First-principles data

Calculations on α-ZnP2O6 (C2/c) with r²SCAN yield a heat of formation of -2.22 eV atom⁻¹. Experimentally, ZnP2O6 (phase not stated) has a formation enthalpy of -497.9 kcal/mol (single crystal, 298.15 K).